rutile germania, Cu-on-Ge substitution, charge +1, spin 2, about C2v symmetry, nucleus: O with 1 Cu at 1.98 Å and 2 Ge at 1.98 to 2.04 Å, 1.98 Å from the atom with the most spin, mean of 2 alike by HSE06 -> ¹⁷O A-tensor eigenvalue of smallest magnitude -2.91 MHz, ¹⁷O A-tensor eigenvalue of intermediate magnitude 12.5 MHz, largest-magnitude principal value of the ¹⁷O hyperfine tensor -84.1 MHz, core-polarization contribution to the ¹⁷O isotropic hyperfine coupling constant 31.8 MHz
reaction Ni(acac)2* → Ni(acac)* + acac* on Ni/Si-terminated NiSi(111) precovered with 7.8 Ni per nm², 1.54 nm² cell, acac: acetylacetonate by optB88-vdW//rev-vdW-DF2 (remark: the same calculation in rev-vdW-DF2 missed its lab check on clean surfaces' barriers; the surface itself rearranges; DFT didn't follow the whole path) -> activation energy (E_a) relative to the adsorbed reactant state 0.77 eV, E_TS − E(gas-phase reactant) -2.21 eV
amorphous InGaZnO4, O atom (bonded to 1 In and 2 Zn; 3.32 Å from the defect) at an O vacancy (charge +2; the missing O was bonded to 4 Zn; nearest metals Zn at 2.3 Å, Zn at 2.4 Å, Zn at 2.4 Å, Zn at 3.3 Å and Zn at 3.4 Å) by r2SCAN (remark: not checked against measurements; a learned potential made the glass; without the cell's charged background, about 0.2 eV higher per unit of positive charge; with the core hole its sign may differ) -> initial-state oxygen 1s core-electron binding energy minus its mean value in the film without defects -0.37 eV, defect-induced initial-state shift in the O 1s binding energy of the same atom 0.16 eV
hydroxylated α-Al2O3(0001), with 15.3 bridging OH per nm², reaction O-H* + Mn(EtCp)2 → O-Mn(EtCp)* + EtCpH (first ligand exchange), 1.37 nm² cell by rev-vdW-DF2//r2SCAN+rVV10 (remark: r2SCAN+rVV10 missed its lab check on barriers; crowded by its periodic images) -> activation barrier from the adsorbed state 0.91 eV, reverse barrier height with respect to the products in their adsorbed state 1.13 eV, energetic span δE, max(E_j − E_i) with state j after state i, desorption included 0.91 eV
inward transport of atomic nitrogen at the NbSi2 (10-12) facet terminated by silicon, N overlayer of areal density 4.9 nm⁻² (5 atoms per cell), most weakly held atom penetrating from its optimal site on the surface to its optimal site no more than 2.15 Å beneath it, remainder left adsorbed by r2SCAN+rVV10 on rescaled rev-vdW-DF2 geometries (remark: not checked against measurements) -> overall activation barrier E_a (not ZPE-corrected) 1.35 eV
lone rhenium adatom on suspended monolayer 1H-WSe2 with one W and three of its coordinating Se atoms missing, cut from the upper surface, adsorption from the upper side, relaxed by r2SCAN+rVV10 -> electrons lost by Re according to Bader charge analysis 0.26 e, local magnetic moment on the Re atom from Hirshfeld partitioning 0.79 μ_B, net magnetic moment (spin) 1 μ_B, distance of closest approach between Re and Se atoms 2.44 Å, distance of closest approach between Re and W atoms 2.95 Å
HfC (hafnium monocarbide) (Fm-3m), In interstitial migration by RPBE on r2SCAN geometries (remark: not checked against measurements) -> migration barrier in all three dimensions 3.09 eV, solution energy at the highest saddle point, relative to bulk In 12.79 eV, energy of the true interstitial relative to the lowest-energy configuration, in which it occupies a host site 1.66 eV, migration barrier for purely interstitial diffusion, without occupying a host lattice site 1.44 eV
amorphous Ga-Zn oxide (Ga:Zn = 1:1), Ga atom (bonded to 4 O; 1.82 Å from the defect) at an O vacancy (charge +2; the missing O was bonded to 2 Ga and 2 Zn; nearest metals Ga at 1.8 Å, Ga at 2.0 Å, Zn at 2.1 Å, Zn at 2.6 Å and Zn at 3.4 Å) by r2SCAN (remark: such values missed their lab check; a learned potential made the glass) -> ⁷¹Ga C_Q 12.2 MHz, η_Q 0.65
amorphous oxide with a metal composition of In:Ga:Zn = 2:1:3, O atom (bonded to 2 Ga and 1 Zn; 3.43 Å from the defect) at interstitial H (charge +1; as a hydroxyl; nearest metals Ga at 2.5 Å, In at 2.5 Å, Ga at 2.8 Å, Zn at 2.9 Å and In at 2.9 Å) by r2SCAN (remark: such values missed their lab check; a learned potential made the glass; the sign means little, as η is near 1) -> C_Q (e²qQ/h) of ¹⁷O -3.99 MHz, η_Q 0.93
adsorbate-free Ta(110), C atom (in C2H4; bonded to 3 H and C) of reacted GaEt3 (split into C2H5Ga (on Ta), C2H5 (on Ta), C2H4 (on Ta) and H (on Ta)), surface coverage 0.81 nm⁻² by RPBE ΔSCF on r2SCAN+rVV10 geometries (remark: not checked against measurements; other products may be lower) -> C 1s core-level shift vs. C bonded to 3 H and C in gaseous TEGa (adsorbate-free surface work function added) -0.60 eV
rupture of the Hf-O bond in Hf(OH)3-OZr(OH)3, a doped or mixed HfO2 cluster model, by H3PO4 (aq), 3 additional explicit waters, etchant concentration 1 mol L⁻¹, via initial coordination of the entering ligand to the metal, not the lowest route located by PBE0-D3(BJ)/SMD//B3LYP-D4 (remark: this method missed its lab check; a structure keeps a stray imaginary mode; the metal has fewer neighbors than in many solids, so may react far more easily than its film; the metal may hold too few waters; ωB97M-V's barriers on metals are below measured ones; forms with a further bridge, which can be much lower, were left out) -> Gibbs free energy of activation ΔG‡ at 25 °C for the greatest climb from the reactants or any previously reached minimum 57.3 kJ mol⁻¹
amorphous oxide with a metal composition of In:Ga:Zn = 10:1:1, In atom (with a share of the trapped electrons; neighbours O at 2.14, 2.14, 2.17 and 2.20 Å; nearest metal Ga at 2.76 Å; 1.41 Å from the defect) at an O vacancy (charge 0; the missing O was bonded to 2 In, 1 Ga and 1 Zn; nearest metals In at 1.4 Å, Ga at 1.7 Å, In at 2.5 Å, Zn at 2.6 Å and In at 3.5 Å) by HSE06 on r2SCAN geometries (remark: such values missed their lab check, which had only other elements; a learned potential made the glass; the sign means little, as η is near 1) -> C_Q(¹¹⁵In) -66 MHz, η_Q 0.78
zinc-blende SiGe (F-43m), Hg on Si's site, an ordered alloy, charge 0, spin 1, about C3v symmetry, nucleus: Ge with 3 Si at 2.36 to 2.39 Å and 1 Hg at 2.59 Å, with the most spin, mean of 3 alike by r2SCAN on HSE06 geometries (remark: the ground state is unsure) -> net unpaired spin inside the atomic Voronoi polyhedron 0.210 electrons
pristine GaN(10-10), recoil ejection of N from the surface, N recoil perpendicular to and away from the surface, site 0.91 Å below the outermost atom, 4 N–Ga surface bonds, cell area 0.99 nm², 0 K by RPBE on r2SCAN geometries (remark: not checked against measurements) -> rigid dissociation energy for loss of neutral N (no atoms relaxed) 7.48 eV
bare monoclinic-phase HfO2 (-111) substrate, Cl atom (bonded to 2 Hf of the surface) of the adsorbed product of the step ZrCl4 → ZrCl3* + Cl*, surface coverage 0.76 nm⁻² by r2SCAN ΔSCF on r2SCAN+rVV10 geometries (remark: its lab check passed, but had no case like this; the product may have lower forms) -> Cl 2p3/2 binding energy (referenced to the vacuum level of the adsorbate-free surface, calibrated to one measured line) 203.42 eV
Ge(001)-(2×1):Cl, reaction SiH2(g) + Cl* → SiH2Cl* (insertion in a surface bond) at a surface Sn atom next to Ge, cell cross-section 2.56 nm² parallel to the surface by r2SCAN+rVV10 (remark: not checked against measurements; a lower path may exist; a structure isn't fully relaxed) -> apparent activation energy (TS relative to the separated reactants) -1.68 eV
α-cristobalite SiO2(101) with 4.9 single silanols per nm², band of the bend of CH bonded to two C and Hf (mixed with the C-C stretch of CH bonded to two C and Hf; the highest in wavenumber of 5 such; 4 modes per cell) at the reacting site after the step O-Hf(C5H5)2Cl* + H2O → O-Hf(C5H5)2(OH)* + HCl (earlier: HfCp2Cl2 binds at O-H and loses Cl as HCl), 1.6 nm² cell by r2SCAN+rVV10 (remark: the product may have lower forms) -> proportion of the band due to the named motion 59 %
Zn diffusion along the Σ5 twist grain boundary on the (001) plane of fcc Cu by r2SCAN (remark: this method missed its lab check) -> E_a along [310], with any defect formation energy included 0.91 eV, E_a along [-130], with any defect formation energy included 0.90 eV, activation energy in the easiest direction minus the bulk value -1.01 eV, segregation-corrected activation energy difference, Q_gb + E_seg − Q_bulk (easiest direction) -1.13 eV
InF3 (01-12), reaction In(N2H4)* + N2H4(g) → In(N2H4)2* at a top In atom (originally bonded to 6 F), simulation cell with a 1.17 nm² cross-section parallel to the surface by RPBE//r2SCAN+rVV10 (remark: not checked against measurements; a state may be metastable) -> reaction energy for uptake of the ligand 0.09 eV
unsupported (001) nanosheet comprising 4 cationic layers of orthorhombic Pca21-Hf0.5Zr0.5O2, polar c axis, alternating Hf/Zr planes, (1×2) surface cell, 1 O²⁻ added to the positive face and as many removed from the negative face per 53 Å² by r2SCAN on r2SCAN+rVV10 geometries (remark: not checked against measurements; it may have no barrier to the lower form; only metastable) -> E_vac at the face with positive polarisation charge referenced to E_vac at the face with negative polarisation charge -0.27 eV
bare Co(0001) substrate, ordered monolayer of the phosphonic acid C6H6F9O3P (R-PO(OH)2 → RPO3H* + ½ H2, R = 1H,1H,2H,2H-perfluorohexyl), coverage 3.81 molecules nm⁻², 2 per surface cell by BEEF-vdW on rev-vdW-DF2 geometries (remark: not checked against measurements) -> average reaction energy per adsorbate (uncoated surface and gas as reference, negative = favourable) -1.67 eV, bare-substrate work function 5.14 eV
an O vacancy with added 2 H near the interface of HfSiO4 on Si(001), 0.4 Å into the amorphous HfSiO4 from interface 1, the upper (001) face of Si against HfSiO4 by HSE06 (remark: one site in one model; its depth differs with its charge; not checked against measurements) -> binding energy (positive if bound) relative to 2 separate atoms of interstitial H 7.6 Å into the amorphous HfSiO4 (Fermi level at the VBM of Si) 1.27 eV
diamond(100)-(2×1) with each dimer atom capped by one H, etch step (*C)2(*CH)CH + H2O(g) → (*C)2CH(OH) + *CH2 (H2O breaking the C-C dimer bond), computational cell spanning 1.01 nm² in the surface plane by transition-state theory on r2SCAN+rVV10 (remark: this method missed its lab check on barriers; the saddle may be that of another motion) -> log10 of the reaction rate per free site in s⁻¹ from the gas phase at 1 Torr and 25 °C -51.3, log10 of the reaction rate per free site in s⁻¹ from the gas phase at 1 Torr and 250 °C -27.5, log10 of the reaction rate per free site in s⁻¹ from the gas phase at 1 Torr and 600 °C -14.6, log10 of the rate constant in s⁻¹ for reaction from the adsorbed state at 25 °C -45.4
AlSb (aluminum antimonide) (F-43m), coherent twin boundary with (111) as the twin plane, rotational twin, periodic images 36 Å apart by HSE06 on r2SCAN geometries (remark: not checked against measurements) -> theoretical band gap of the perfect crystal 1.767 eV
rock-salt CaO with 8 Ba for Ca in 16 formula units, one quasi-random cell, stress-free, space group P1, pseudocubic axes a ≤ b ≤ c, single domain at 0 K and fixed strain by r2SCAN+rVV10 with PBEsol's Born charges and ε∞ (remark: this method missed its lab check) -> average total (electronic + ionic) dielectric constant 26.1, ε_a(0) 25.7, zero-frequency dielectric constant for E ∥ b 32.3, static k value in the c direction 20.2
missing In atom near the interface of Al2O3 on In0.5Ga0.5As(001) terminated by cations, 6.4 Å into the In0.5Ga0.5As from interface 2, the lower cation-terminated (001) face of In0.5Ga0.5As against Al2O3, at a site bonded to 4 As by HSE06 (remark: one site in one model; the defect moves or rebonds away from this site) -> total spin moment in charge state +3 0.00 μ_B, d_min(As–As) across the vacancy, q = +3 2.47 Å
Si–N bond-breaking reaction between H2F3⁻ and a cluster mimicking silicon nitride (Si(NH2)(OH)2-NHSiH3) under aqueous conditions, with 3 extra explicit water molecules and 1 M etchant, via an associative route by LC-ωPBE-D3(BJ)/SMD//B3LYP-D4 (remark: this method missed its lab check; the change with temperature is unreliable; probably overstates the barrier, as another protonated group would leave first; ωB97M-V's Si-N barriers are far below those from measured etch rates) -> log10 of the reaction rate per bond in 1/s from the Eyring equation at 80 °C with 1 M etchant 7.0
HCl-modified AlN(0001) (8.0 HCl adsorbed per nm², top Al initially 75% OH-capped and 25% H2O-capped), simulation cell with a 1.00 nm² cross-section parallel to the surface by r2SCAN+rVV10 (remark: a rebuilt layer, which a real surface needn't reach; the polar slab has an unscreened field; the starting surface has a lower form) -> Q_Bader (mean, before modification) of surface N that ends up bonded to 1 added H -2.49 e, final-state mean Bader charge of surface nitrogen bonded to 1 added H -2.07 e, d_bb(N–Al), mean over intact back bonds, before modification, surface N bonded to 1 added H 1.888 Å, avg. N-Al back bond length, modified surface, intact bonds, surface N with 1 added H 1.869 Å
inward hopping of H atoms at the stepped (211) facet of Rh, most weakly bound atom of a 9.9 atoms/nm² H adlayer (7 per cell), the rest remaining adsorbed, from its most stable subsurface site within 2.15 Å of the surface to its most stable site at a depth of 2.15–4.3 Å by rev-vdW-DF2 (remark: not checked against measurements) -> overall activation barrier E_a (not ZPE-corrected) 0.48 eV, ZPE correction to the activation energy 0.06 eV, pre-exp. factor (300 °C) 7.1e+12 s⁻¹
h-BN (P63/mmc), Si on B's site next to a vacancy of B, at the measured lattice, charge -3, spin 1/2, about C1 symmetry, nucleus: N with 2 B at 1.41 to 1.45 Å and 1 Si at 1.71 Å, 1.71 Å from the atom with the most spin by HSE06 (remark: the sign means little, as η is near 1) -> C_Q(¹⁴N) -0.42 MHz, quadrupolar asymmetry parameter η_Q 0.97
one additional H atom incorporated in an amorphous TaC matrix, not ZPE-corrected, lowest-energy site of one cell, surrounding Ta atoms at 2.04, 2.08, 2.22 and 2.48 Å by PBEsol on rescaled r2SCAN geometries (remark: not checked against measurements; the glass itself settled at a site, which makes this unsure; a learned potential made the glass) -> incorporation energy per atom at the most stable site (H2 gas reference) -0.59 eV
hexagonal La2O3 (P-3m1), Bi on La's site, charge +1, spin 1/2, about C3v symmetry, nucleus: La with 7 O at 2.35 to 2.74 Å, 3.58 Å from the atom with the most spin, mean of 3 alike by DD-PBE0 on HSE06 geometries (remark: this charge is never the stable one; the isotropic part lacks core polarization) -> A_iso(¹³⁹La) -4.09 MHz, b(¹³⁹La) (A∥ = a_iso + 2b) 0.18 MHz